Simulation summary

| formula | space group | case | functional | remark | result |
|---|---|---|---|---|---|
| bare a-HfO2 | - | surface O atom (bonded to H and 2 Hf; donating an H bond to O; 0.5 Å below the adsorbate-free surface's top heavy atom) beside reacted acetic acid (split into C2H3O2 (on Hf) and H (on O)), surface coverage 0.84 nm⁻² | HSE06 ΔSCF on r2SCAN+rVV10 geometries | its lab check passed, but had no case like this; one small patch, and a learned potential made the glass; other products may be lower | O 1s BE (vs. E_vac of the adsorbate-free surface, one-point calibration to experiment) 536.39 eV; binding energy offset of the oxygen 1s photoemission peak from the substrate's own peak 0.77 eV |
| reaction Ru(tmm)(CO)3* → Ru(CO)3* + tmm* on Al-terminated RuAl(100) precovered with 5.0 C2H5 per nm² | - | 1.61 nm² cell, tmm: trimethylenemethane | r2SCAN+rVV10//rev-vdW-DF2 | the same calculation in rev-vdW-DF2 missed its lab check on clean surfaces' barriers; DFT didn't follow the whole path | intrinsic activation energy of the surface step, from the adsorbed reactant 1.68 eV; transition-state energy referenced to the vapour-phase reactant 1.26 eV |
| Si-Si bond cleavage in SiH(SiH3)2-SiH3 (a cluster model of silicon) by F⁻ in aqueous solution | - | 4 additional explicit H₂O, etchant at 1 mol L⁻¹, associative reaction path | ωB97M-V/SMD//B3LYP-D4 | this method missed its lab check; no saddle was found, so a constrained structure stands in for it | relative electronic energy of TS2 (Si–Si scission, separated reactants = 0) 50.3 kJ mol⁻¹; third-transition-state electronic energy ΔE measured from the isolated reactants (Si–O bond making) 57.3 kJ mol⁻¹ |
| luzonite Ga3AlAs4 | P-43m | Pt on Al's site, an ordered alloy | G0W0 from r2SCAN + r2SCAN relaxation energies | spin-orbit coupling matters here, and is left out; less sure for a partly filled d or f shell; a charge may not be stable; a doubtful quasiparticle; not converged with the cell's size; not checked against measurements | (+2/+1) defect level above the top of the valence band 0.17 eV |
| non-crystalline In–Ga–Zn oxide with [In]:[Ga]:[Zn] = 5:1:6 | - | O atom (bonded to 1 In and 3 Zn at 1.96 to 2.14 Å), non-defective cell, melt-quench realization 7 | r2SCAN meta-GGA | such values missed their lab check; a learned potential made the glass | oxygen-17 quadrupolar coupling C_Q 2.65 MHz; electric-field-gradient (EFG) asymmetry η 0.48 |
| aqueous MoO2(OH)-OMoO2OH + HBr reaction (Mo–O cleavage, MoO3 cluster model) | - | reactants plus 3 explicit H2O, preformed etchant complex conc. 1 M, incoming group attaches to the metal first | ωB97M-V/SMD//B3LYP-D4 | this method missed its lab check; the vibrations don't confirm a saddle; includes the metal's uptake of water; the metal may hold too few waters; forms with a further bridge, which can be much lower, were left out | ΔG(isolated reactants → transition state 2) for cleavage of the Mo–O bond at 25 °C 35.3 kJ mol⁻¹ |
| ZrHfO4 | Pc | C dopant on an O site paired with a Si dopant on a Hf site, polar orthorhombic phase, Hf and Zr in alternate (001) planes, charge +1, spin 1/2, on the O site with 2 Hf and 1 Zr at a mean 2.11 Å, about C1 symmetry, nucleus: O with 1 C at 1.44 Å, 1 Hf at 2.13 Å and 2 Zr at 2.26 to 2.87 Å, 1.44 Å from the atom with the most spin | PBEsol on HSE06 geometries | - | a_iso(¹⁷O) -1.49 MHz; axial component of the ¹⁷O hyperfine tensor, (A∥ − A_iso)/2 -13.5 MHz; ¹⁷O quadrupole coupling constant -7.10 MHz; net unpaired spin inside the atomic Voronoi polyhedron 0.083 electrons |
| the gas-phase silylation Co(Me-amd)2 + SiH4 → Co(Me-amd)(SiH3) + HMe-amd | - | HMe-amd: N,N'-dimethylacetamidine, Me-amd: N,N'-dimethylacetamidinate | ωB97X-D3(BJ) | - | ΔS‡(298 K, 1 bar), quartet surface, from separated reactants -122.9 J/(mol K); zero-point term in ΔH‡ for the quartet pathway, referenced to separated reactants -1.3 kJ mol⁻¹ |
| O at an interstitial site in amorphous In-Ga-Zn oxide (In:Ga:Zn = 1:1:2 at. ratio) | - | at a site where it rests at charge 0 as a peroxide ion, with O bonded to Zn at 1.97 Å, In at 2.17 Å, and O bonded to Zn at 2.06 Å, Zn at 2.06 Å, Zn at 2.41 Å | HSE06 (relaxed in HSE06) | a learned potential made the glass; not checked against measurements, and a related check on crystals missed; the RPA puts such levels lower in energy; one site in one model | (0/-2) defect level below the bottom of the conduction band 0.82 eV |
| wurtzite GaN | - | Si dopant on a N site, charge state q = 0, spin S = 1/2 | r2SCAN meta-GGA | - | 4th shortest Si–Ga interatomic distance 2.27 angstrom; bond-stretching force constant k between Si and its 4th closest Ga atom 8.0 eV/Å² |
| 4H-SiC | - | antisite Si on the C sublattice paired with a Ti dopant on a Si site, 4H polytype, charge +3, spin 1/2, on the quasi-cubic site of C and the quasi-cubic site of Si, about Cs symmetry, nucleus: Ti with 2 Si at 2.25 to 2.29 Å and 4 C at 2.33 to 2.63 Å, part of the defect and with the most spin | PBEsol on HSE06 geometries | the ground state is unsure | net unpaired spin inside the atomic Voronoi polyhedron 0.522 electrons |
| InGaZnO4 (amorphous, low density, 5.53 g/cm³) | - | Zn atom (bonded to 4 O; to 5 O without the defect; 2.76 Å from the defect) at interstitial H (charge +1; as a hydroxyl; nearest metals Zn at 2.4 Å, Ga at 2.7 Å, Zn at 2.8 Å, Ga at 2.8 Å and Zn at 2.9 Å) | r2SCAN meta-GGA | not checked against measurements; a learned potential made the glass; without the cell's charged background, about 0.2 eV higher per unit of positive charge; with the core hole its sign may differ | initial-state ΔBE(Zn 1s) vs. the Zn mean in the defect-free film 0.24 eV; initial-state Zn 1s core-level shift (CLS) from the same atom's binding energy in the pristine structure 0.10 eV |
| amorphous In-Ga oxide (In:Ga = 2:1) | - | O atom (bonded to 2 In and 1 Ga; 3.32 Å from the defect) at interstitial H (charge -1; as H on metal; nearest metals In at 1.8 Å, In at 2.3 Å, Ga at 2.5 Å, In at 3.2 Å and Ga at 3.5 Å) | r2SCAN meta-GGA | such values missed their lab check; a learned potential made the glass; usually not the lowest form at this charge | oxygen-17 quadrupolar coupling C_Q 5.53 MHz; electric-field-gradient (EFG) asymmetry η 0.19 |
| gaseous AsCl2(NiPr2) | - | name: dichloro(diisopropylamino)arsine | G0W0@ωB97X-D3(BJ)//ωB97X-D3(BJ) | not checked against measurements | ionisation energy of occupied level 21, counted from the highest, degenerate levels grouped 20.3 eV; ionisation energy of occupied level 22, counted from the highest, degenerate levels grouped 22.7 eV; ionisation energy of occupied level 23, counted from the highest, degenerate levels grouped 23.8 eV; ionisation energy of occupied level 24, counted from the highest, degenerate levels grouped 24.3 eV; ionisation energy of occupied level 25, counted from the highest, degenerate levels grouped 25.3 eV; ionisation energy of occupied level 26, counted from the highest, degenerate levels grouped 25.5 eV |
| cubic Cu | Fm-3m | Ir-C pair (Ir on Cu's site and interstitial C), cell with 108 lattice sites, defect–defect distance 3.16 Å, 3 bridging host atoms, C 6-fold coordinated to Cu | PBEsol on rescaled r2SCAN geometries | not checked against measurements | binding energy Eb (positive values indicate an attractive interaction) -0.099 eV |
| an N vacancy with added 2 H near the interface of Si3N4 on the polar faces of Al0.25Ga0.75N | - | 1.4 Å into the Al0.25Ga0.75N from interface 1, the metal face, (0001), of Al0.25Ga0.75N against Si3N4 | HISS | one site in one model; the passivant doesn't stay bonded at the defect; its depth differs with its charge; not checked against measurements | energy released on binding 2 free H atoms at constant charge +3 7.25 eV; energy released on binding 2 free H atoms at constant charge +2 5.56 eV; binding energy relative to 2 atomic H (positive if bound), EF = 0 at the Al0.25Ga0.75N VBM 7.25 eV; energy gained on binding 2 isolated hydrogen atoms, Fermi level at mid-gap of Al0.25Ga0.75N 4.82 eV |
| gaseous GaCl2(OSiH3) | - | name: dichloro(siloxo)gallium | G0W0@ωB97X-D3(BJ)//ωB97X-D3(BJ) | not checked against measurements | ionisation energy of occupied level 2, counted from the highest, degenerate levels grouped 12.3 eV; ionisation energy of occupied level 3, counted from the highest, degenerate levels grouped 12.5 eV; ionisation energy of occupied level 4, counted from the highest, degenerate levels grouped 12.8 eV; ionisation energy of occupied level 5, counted from the highest, degenerate levels grouped 13.3 eV; ionisation energy of occupied level 6, counted from the highest, degenerate levels grouped 14.0 eV; ionisation energy of occupied level 7, counted from the highest, degenerate levels grouped 14.4 eV |
| hydroxylated rutile SnO2(110), 4.7 OH_t and 4.7 OH_b per nm² | - | O atom (in HO2; bonded to H and O; accepting an H bond from O, donating an H bond to O) of the adsorbed product of the step OH* + H2O2 → OOH* + H2O, surface coverage 0.78 nm⁻² | r2SCAN on r2SCAN+rVV10 geometries | the product may have lower forms | ground-state Bader charge of O -0.72 e; Q_Bader of O (final state, incl. core-hole charge) -0.45 e; gain in QTAIM electron population of the adsorbate due to the core hole (exaggerates the charge transfer) 0.32 |
| orthorhombic Ta3N5 | - | Ca dopant on a Ta site, Wyckoff position 4c, coordinated by 6 N at an average distance of 2.08 Å | r2SCAN with HSE06 band edges | a lower state may be missing; not converged with the cell's size | (+1/0) defect level above the top of the valence band 0.92 eV; (+1/0) defect level below the bottom of the conduction band 1.35 eV |
| bare InAs(110) surface | - | neutral Zn atom on In's site, 1.57 nm² supercell | RPBE//r2SCAN+rVV10 | r2SCAN+rVV10 missed its lab check | segregation energy from the sixth atomic layer to the top atomic layer, negative if favourable 0.11 eV; segregation energy from the sixth atomic layer to the second atomic layer, negative if favourable 0.12 eV; segregation energy, 6th atomic layer → 3rd atomic layer (negative = favourable) 0.03 eV; E(layer 4) − E(layer 6) 0.01 eV |
| the reaction cyclo[CH2CH2CH2CHCH2CH2CHCH]* → cod* + H* on Al/Cu-terminated θ-CuAl2(101) | - | cod: 1,5-cyclooctadiene | optB88-vdW//rev-vdW-DF2 | the same calculation in rev-vdW-DF2 missed its lab check; the barrier may be too low, as DFT didn't follow the whole path | intrinsic activation energy of the surface step, from the adsorbed reactant 1.38 eV |
| diffusion of the interstitial B along the (114)[1-10] symmetric tilt grain boundary in C11b WSi2 | - | - | DFT (PBEsol) | not checked against measurements | ΔE_seg (reference: same defect in bulk WSi2, negative = segregation favored) -1.87 eV |
| isolated neutral Lu–Re diatomic system | - | b = 0 trajectory on the lowest electronic state found, as a function of relative translational energy | scalar-relativistic PBE0 | not checked against measurements | classical turning point at 300 eV 0.970 angstrom; classical turning point at 1000 eV 0.751 angstrom; classical turning point at 3000 eV 0.573 angstrom |
| monoclinic ZrO2 | P21/c | Os on Zr's site, charge +3, spin 1/2, about C1 symmetry, nucleus: Zr with 7 O at 2.04 to 2.30 Å, 3.48 Å from the atom with the most spin | PBEsol on HSE06 geometries | - | net unpaired spin inside the atomic Voronoi polyhedron 0.007 electrons |
| Si–Si bond cleavage in SiF3-SiH3 (a cluster model of silicon) via acid hydrolysis with aqueous H3O⁺ | - | 3 additional explicit H₂O, etchant at 1 mol L⁻¹, associative reaction path | ωB97M-V/SMD//B3LYP-D4 | this method missed its lab check; probably too high, as the hydronium must stay beside the bond | relative electronic energy of the pre-reactive complex (separated reactants set to zero) -22.6 kJ mol⁻¹; Eel(TS1) − Eel(separated reactants) for Si–O bond formation with H transfer 33.0 kJ mol⁻¹; electronic energy of the adduct intermediate relative to the separated reactants -6.6 kJ mol⁻¹; Eel(TS2) − Eel(separated reactants) for Si-Si cleavage and H transfer 100.7 kJ mol⁻¹; Eel(product complex) − Eel(separated reactants) -115.9 kJ mol⁻¹ |
| orthorhombic P | Cmce | orthorhombic black phosphorus, a < c < b setting, relaxed uniaxial [010] tension | r2SCAN+rVV10 | past the first instability in r2SCAN+rVV10 | gap between the layers (at 7.5% tensile strain) 3.623 Å; gap between the layers (at 10% tensile strain) 3.758 Å; gap between the layers (at 12.5% tensile strain) 3.894 Å; gap between the layers (at 15% tensile strain) 4.030 Å |
| Ta2AlC | P63/mmc | F trapped at a vacancy of Al, F next to 2 Al and 2 Ta | r2SCAN meta-GGA | not checked against measurements | ZPE-uncorrected E_bind(F_i–vacancy) with attraction taken as positive 1.16 eV; binding energy Eb between the vacancy and the F interstitial (zero-point vibrations included, positive if binding is favourable) 1.15 eV |
| amorphous GeSe2 | - | reaction Ge-Se + HBr → Ge-Br + H-Se of one molecule with one Ge-Se bond, at one 2.65 Å bond picked as typical, with the attacked Ge bonded to 3 Se, and the leaving Se to 3 Ge at angles of 97° and 105° to the bond | PBE0-D3(BJ) on r2SCAN+rVV10 geometries | a learned potential made the glass | calculated supercell bandgap at the Γ point prior to insertion of the molecule 2.25 eV; calculated Γ–Γ gap of the periodic cell at the reactant-complex geometry 2.28 eV |
| near-interface Ge vacancy in SiO2/Si0.5Ge0.5(001) (Si0.5Ge0.5 pseudomorphic to Si) | - | distance into Si0.5Ge0.5 from interface 2: 2.0 Å, first coordination shell of 1 Ge and 3 Si | HSE06 hybrid DFT | one site in one model; the defect moves or rebonds away from this site | total spin moment in charge state -1 1 μB; shortest distance between Si atoms on opposite sides of the vacancy, charge state -1 2.38 angstrom; highest Hirshfeld atomic spin density, on Si, q = -1 0.50 μB |
| H-passivated Si(001)-2×1 | - | reaction GeH3SiH3(g) + H* → SiH3* + GeH4(g) (exchange with a surface group; the molecule's Si atom gives one of its own H atoms to the leaving group, and takes the surface's) at a surface Ge atom next to Si, cell area 2.36 nm² | transition-state theory on HSE06-D3(BJ)//r2SCAN+rVV10 with a CCSD(T) cluster correction | not checked against measurements | log10(k/s⁻¹) from the adsorbed state at 800 °C 3.1; log10(k/s⁻¹) from the adsorbed state at 1000 °C 4.7 |
| non-crystalline In-Ga oxide of metal composition In:Ga = 1:2 | - | O atom (neighbours Ga at 1.84 Å (which has 5 O), Ga at 1.85 Å (5 O), In at 2.17 Å (6 O)), undefected host, quenched structure no. 6, broadening width 1 eV, energies corrected to reproduce the experimental peak in ZnO | r2SCAN with half a core hole | not checked against measurements; a learned potential made the glass | X-ray absorption cross-section σ at O K-edge peak 1 of 3 0.86 Mb; oxygen K-edge photoabsorption cross section at peak 2 of 3 0.99 Mb; O K-edge absorption cross section at the 3rd of 3 peaks 1.03 Mb |
| dissociation of adsorbed HCHO into adsorbed HCO and H on Cl-precovered Ir(111) (7.8 Cl atoms per nm²) | - | supercell area of 1.03 nm² | r2SCAN+rVV10//rev-vdW-DF2 | the same calculation in rev-vdW-DF2 missed its lab check on clean surfaces' barriers; the layer rearranges into a higher form than its reference, and a lower one may exist; the search may have missed a lower arrangement of the layer; the clean surface's value is doubtful | ΔEa,app (covered − clean), with gas-phase reference states 0.95 eV |